DFT results

dielectric-dependent range-separated hybrid r2SCAN predicts that Mo on W's site in free-standing monolayer WS2 (2H) under 2% biaxial compression (remark: a charge is only barely stable) has a stable charge state at midgap Fermi level of 0.00 e, a maximum stable defect charge q_max of 0.00 e and a minimum stable defect charge q_min of -1 e.
r2SCAN with a full core hole gives an O atom (neighbours Ga at 1.81 Å (which has 4 O), Ga at 1.85 Å (4 O), Zn at 2.00 Å (4 O)) in amorphous Ga-Zn oxide (Ga:Zn = 2:1) (defect-free, quenched sample 7, 1 eV broadening, energy scale calibrated to ZnO's measured peak) (remark: such values missed their lab check; a learned potential made the glass) an oxygen K-edge XAS onset (0.25 Mb cross-section threshold) of 532.58 eV, a center of gravity of the O K-edge absorption from 528 to 548 eV of 538.73 eV, an O K-edge XAS peak position (1st of 2 peaks) of 535.0 eV and an O K-edge absorption peak energy (2nd of 2 peaks) of 545.8 eV.
PBEsol on HSE06 geometries gives a W atom occupying a Hf lattice site complexed with a La atom occupying a Zr lattice site in ordered Hf0.5Zr0.5O2 [Pc, no. 7] (polar orthorhombic phase, Hf and Zr in alternate (001) planes, charge -2, spin 3/2, about C1 symmetry, nucleus: Zr with 7 O at 2.05 to 2.25 Å, 3.38 Å from the atom with the most spin) (remark: hardly checked against measurements for such a metal; the isotropic part is numerically unsure by about 3 MHz; the isotropic part lacks core polarization) a ⁹¹Zr Fermi contact term A_iso of -5.97 MHz.
HSE06 predicts that a vacant O site complexed with a Ga atom occupying a Zr lattice site in monoclinic zirconium(IV) oxide (charge -2, spin 1/2, on the O site with 3 Zr at a mean 2.09 Å, about C1 symmetry, nucleus: O with 4 Zr at 2.14 to 2.28 Å, 2.21 Å from the atom with the most spin) has a principal component of A(¹⁷O) with the smallest absolute value of 4.72 MHz, a principal component of A(¹⁷O) with the second-largest magnitude of 6.97 MHz, a ¹⁷O HFC principal value A_ii (greatest in magnitude) of -12.0 MHz and a core contribution to the ¹⁷O Fermi contact term of 3.07 MHz.
r2SCAN ΔSCF on r2SCAN+rVV10 geometries predicts that a Mo atom (in ClMoO2; bonded to 2 O and Cl, and to N and O of the surface) of the adsorbed product of the step N-H* + MoO2Cl2 → N-MoO2Cl* + HCl on HfO2(001) (monoclinic, aminated, 3.8 bridging NH2 + 3.8 bridging OH per nm²) (coverage = 0.95/nm2) (remark: its lab check passed, but had no case like this; the surface is metastable, as it has a lower form; its calibration, in a metal, may not carry over; the product may have lower forms; less sure, as electrons probably drifted into a level that the hole pulls down; functionals disagree widely; less sure for a transition metal in a compound) has a binding energy E_b of the molybdenum 3d5/2 level with respect to the vacuum level of the surface without adsorbates (calibrated to one measured line) of 236.48 eV.
rev-vdW-DF2 predicts that Al(N(CH3)2)Cl2 adsorbed on Al/Cu-terminated η2-CuAl(001) (axes b < c < a) has a vibrational zero-point energy change accompanying adsorption of 0.03 eV, a net Bader charge of the adsorbate of -0.42 e, a ΔWF on adsorption, 1.23 nm² per adsorbate of 0.18 eV and a wavenumber of the stiffest harmonic adsorbate mode of 3003 cm^-1.
HSE06 predicts that In on P's site near the interface of pseudomorphic In0.5Ga0.5As on InP(001) (5.2 Å into the InP from interface 1, at a site bonded to 4 In) (remark: one site in one model) has a net spin magnetic moment in charge state 0 of 2 Bohr magnetons, a length of the shortest bond formed by the In atom, with In, in the 0 charge state of 2.686 Å, a partial charge of the indium atom from intrinsic atomic orbitals, charge state 0 of -0.18 e and a largest local magnetic moment by Hirshfeld analysis, on In, charge state 0 of 0.53 Bohr magnetons.
PBEsol on HSE06 geometries gives a Zn atom occupying an Al lattice site complexed with a Ca atom occupying an Al lattice site in wurtzite aluminium nitride [P63mc, no. 186] (charge -1, spin 1/2, about Cs symmetry, nucleus: N with 4 Al at 1.86 to 1.91 Å, 2.79 Å from the atom with the most spin, mean of 2 alike) (remark: the sign means little, as η is near 1) a C_Q(¹⁴N) of -0.22 MHz.